We ran rVV10 on MnGeO₃ (manganese metagermanate) in Pmma (remark: not the ground state) and found that its bulk modulus K is 72 GPa. When Au₂SbCuIn₂ in P4̄m2 is calculated with HSE, the bulk modulus K is 76 GPa.